Calculated properties

## bare anatase TiO2(101), Cl atom (bonded to Mo; one of 2 alike) of intact adsorbed MoOCl4, coverage 0.86 per nm²
r2SCAN on r2SCAN+rVV10 geometries results
remark: partly dissociated, with a bond stretched by over 18%; at best metastable, as a reacted form is lower; less sure, as electrons probably drifted into a level that the hole pulls down
QTAIM charge of Cl in the presence of the core hole, including the hole's charge: 0.12 e
screening electrons gained by the adsorbate with the core hole (Bader count, which overstates charge transfer): 0.33

## clean In0.5Ga0.5As(110), Cl atom (bonded to Cl) of intact adsorbed Cl2, areal coverage of 0.69 per square nanometer
r2SCAN on r2SCAN+rVV10 geometries results
remark: the alloy is an ordered stand-in; at best metastable, as a reacted form is lower; less sure, as electrons probably drifted into a level that the hole pulls down
QTAIM charge of Cl in the presence of the core hole, including the hole's charge: 0.08 e
screening electrons gained by the adsorbate with the core hole (Bader count, which overstates charge transfer): 0.71

## hydroxylated wurtzite ZnO(10-10) with 3.0 terminal OH, 3.0 bridging OH and 3.0 H2O per nm², Cl atom (in Cl5Si2; bonded to Si; one of 5 alike) of the adsorbed product of the step O-H* + Si2Cl6 → O-Si(SiCl3)Cl2* + HCl (SiCl3 = trichlorosilyl), areal coverage of 0.75 per square nanometer
r2SCAN on r2SCAN+rVV10 geometries results
remark: the product may have lower forms
ground-state q_Bader(Cl): -0.74 e
QTAIM charge of Cl in the presence of the core hole, including the hole's charge: 0.01 e
screening electrons gained by the adsorbate with the core hole (Bader count, which overstates charge transfer): 0.08
max–min spread in initial-state Cl 2p3/2 chemical shifts among like atoms: 0.40 eV

## F-terminated Si(100)-(2×1) (one F per dimer atom), Cl atom (bonded to Al; Cl-Al 2.07 Å) of intact adsorbed AlCl3, areal coverage of 0.85 per square nanometer
r2SCAN on r2SCAN+rVV10 geometries results
remark: at best metastable, as a reacted form is lower
ground-state q_Bader(Cl): -0.78 e
QTAIM charge of Cl in the presence of the core hole, including the hole's charge: 0.06 e
screening electrons gained by the adsorbate with the core hole (Bader count, which overstates charge transfer): 0.10

## clean Rh(111), Cl atom (bonded to Ga) of intact adsorbed GaCl3, areal coverage of 1.01 per square nanometer
r2SCAN on r2SCAN+rVV10 geometries results
remark: at best metastable, as a reacted form is lower
ground-state q_Bader(Cl): -0.56 e

## tungsten disilicide [I4/mmm, tetragonal], diffusion of interstitial Cl, transition state (highest barrier) for (001) in-plane diffusion, Cl surrounded by 2 Si and 3 W, host Si off its lattice positions
DFT (r2SCAN) results
QTAIM atomic charge q(Cl): -1.12 e
chlorine atomic volume V from Bader partitioning: 14.0 Å3

## hydroxylated hexagonal La2O3(0001) (10.0 OH/nm²), Cl atom (bonded to 3 La of the surface; accepting an H bond from O) of reacted SiHCl3 (split into Cl2HSi (on O) and Cl (on La)), areal coverage of 0.83 per square nanometer
r2SCAN on r2SCAN+rVV10 geometries results
remark: one of several forms of this termination; the surface is metastable, as it has a lower form; other products may be lower
ground-state q_Bader(Cl): -0.78 e

## pristine monoclinic HfO2(-111), Cl atom (bonded to Cl) of intact adsorbed Cl2, areal coverage of 0.76 per square nanometer
r2SCAN on r2SCAN+rVV10 geometries results
remark: at best metastable, as a reacted form is lower
ground-state q_Bader(Cl): -0.07 e

## an extra Cl atom in amorphous Ru80P20, in one cell, at the most stable site, with nearby atoms Ru 2.31, Ru 2.34, Ru 2.38, Ru 2.47, Ru 2.56, Ru 2.79 Å away
DFT (r2SCAN) results
remark: a most stable site has a host atom moved to another place, and a lower one may have been missed; a learned potential made the glass
atoms-in-molecules (AIM) net charge on the Cl atom: -0.51 e
approximate partial atomic volume of chlorine: 19.4 Å3
max. displacement u_max of the host atoms (reached by Ru): 2.43 Å

## hydroxylated α-Al2O3(0001) (15.3 bridging OH/nm²), Cl atom (in Cl2OV; bonded to V; accepting an H bond from O; Cl-V 2.29 Å) of the adsorbed product of the step O-H* + VOCl3 → O-VOCl2* + HCl, areal coverage of 0.73 per square nanometer
r2SCAN on r2SCAN+rVV10 geometries results
remark: the product may have lower forms
ground-state q_Bader(Cl): -0.58 e
QTAIM charge of Cl in the presence of the core hole, including the hole's charge: 0.07 e
screening electrons gained by the adsorbate with the core hole (Bader count, which overstates charge transfer): 0.26

## hydroxylated m-ZrO2(-111) at a bridging OH coverage of 4.5 nm⁻², Cl atom (bonded to 2 F, and to O of the surface) of intact adsorbed ClF3, areal coverage of 0.75 per square nanometer
r2SCAN on r2SCAN+rVV10 geometries results
remark: at best metastable, as a reacted form is lower
ground-state q_Bader(Cl): 1.09 e

## clean GaN(10-10), Cl atom (bonded to Ga of the surface) of reacted SiCl4 (split into Cl3Si (on Ga and N) and Cl (on Ga)), areal coverage of 1.01 per square nanometer
r2SCAN on r2SCAN+rVV10 geometries results
remark: other products may be lower
ground-state q_Bader(Cl): -0.61 e
QTAIM charge of Cl in the presence of the core hole, including the hole's charge: 0.08 e
screening electrons gained by the adsorbate with the core hole (Bader count, which overstates charge transfer): 0.26